First-principles data

MnI2 (manganese iodide), freestanding sheet, with the lattice vectors of MgI2 by PBEsol -> lowest zone-center optical phonon frequency (negative if imaginary) 60.81 cm^-1
Ge3Si5 (Amm2) by GFN1-xTB (tight binding) -> lowest zone-center optical phonon frequency (negative if imaginary) 65.81 cm^-1
monoclinic TaSbO5 (No. 6) by MACE-MPA-0 (machine-learned potential) (remark: doubtful) -> lowest zone-center optical phonon frequency (negative if imaginary) 26.44 cm^-1
cubic Mg3Cu3As4 (No. 215) by PET-OMAD-S (machine-learned potential) -> lowest zone-center optical phonon frequency (negative if imaginary) 27.15 cm^-1
monoclinic Li2PbO2 (No. 15) by WC -> lowest zone-center optical phonon frequency (negative if imaginary) -147.1 cm^-1
AlN (F-43m), -2% uniaxial strain along [001] by r2SCAN -> lowest zone-center optical phonon frequency (negative if imaginary) 659.7 cm^-1, average high-frequency dielectric constant 4.250, directionally averaged long-wavelength refractive index 2.062, Δn (ne − no) 0.004; vs experiment: unstrained AlN (P63mc): refractive index 2.2; unstrained AlN (zinc blende, F-43m): electronic permittivity 4.2
orthorhombic PbGe3O8 (No. 65) by MACE-MPA-0 (machine-learned potential) -> lowest zone-center optical phonon frequency (negative if imaginary) 91.78 cm^-1
monoclinic RuCo2Cu (No. 8) by SevenNet-0 (machine-learned potential) -> lowest zone-center optical phonon frequency (negative if imaginary) 96.13 cm^-1
hexagonal niobium diboride by optB88-vdW -> lowest zone-center optical phonon frequency (negative if imaginary) 400.2 cm^-1
cadmoselite (cadmium selenide), (11-20)-plane biaxial strain: +1.6% by bond-order (force field) -> lowest zone-center optical phonon frequency (negative if imaginary) 56.27 cm^-1
hcp Tc (P63/mmc) by CHGNet 0.3.0 (machine-learned potential) -> lowest zone-center optical phonon frequency (negative if imaginary) -33.98 cm^-1
RuAl2 (I4/mmm) by PBEsol -> lowest zone-center optical phonon frequency (negative if imaginary) 252.1 cm^-1
rhombohedral MoSTe (No. 160), (0001)-plane biaxial strain: +3% by PET-OMAD-S+D3(BJ) (machine-learned potential) -> lowest zone-center optical phonon frequency (negative if imaginary) 164.2 cm^-1
monoclinic ordered Mg0.5Zn0.5Cl2 (No. 12) by PBE+D3(BJ) -> lowest zone-center optical phonon frequency (negative if imaginary) 89.57 cm^-1, average high-frequency dielectric constant 3.214, directionally averaged long-wavelength refractive index 1.793
hexagonal BN (boron nitride) (No. 187), (0001)-plane biaxial strain: +2% by LDA -> lowest zone-center optical phonon frequency (negative if imaginary) 45.01 cm^-1
trigonal AuInSeTe (No. 156) by SevenNet-l3i5 (machine-learned potential) -> lowest zone-center optical phonon frequency (negative if imaginary) 18.63 cm^-1